Calculated properties

When the reaction C2H5S* + H2O → EtSH + OH* at a full inhibitor layer of ethanethiol (bound by EtSH + OH* → C2H5S* + H2O; 3.3 per nm²) on a-HfO2 with an OH site density of 6.7 sites/nm² (surface cell area 1.19 nm²) is calculated with rev-vdW-DF2//r2SCAN+rVV10 (remark: r2SCAN+rVV10 missed its lab check on layers' densities and losses; one patch of a glass that a learned potential made; the reference surface relaxed to a lower form), the energy of the adsorbed products relative to the separated reactants is -0.55 eV, the net reaction energy with reactants and products at infinite separation is 0.03 eV and the E_des of the gaseous product is 0.58 eV.
When the reaction [CH3O]* + Mo(CO)6 → [CH3O]Mo(CO)5* + CO at a full inhibitor layer of trimethoxy(propyl)silane (bound by Si(nPr)(OMe)3 → SiC5H13O2* + CH3O*; 1.7 per nm²), less one molecule per cell, on bare TiN(100) (1.78 nm² cell) is calculated with r2SCAN+rVV10 (remark: not checked against measurements; other bonds change too), the energy of the adsorbed products relative to the separated reactants is -1.74 eV and the net reaction energy with reactants and products at infinite separation is -0.44 eV.